First-principles data

DFT (r2SCAN) predicts that the neutral Co vacancy (V_Co) in Mo6CoPt (P4/mmm) (32-atom supercell) has a density of states within about 0.4 eV of the Fermi energy of 0.838 states/eV per atom, a spin polarisation in the vicinity of the Fermi level of -9.21 %, a net spin magnetic moment per cell of 4.955 Bohr magnetons and a largest local spin magnetic moment μ_spin of 1.627 Bohr magnetons.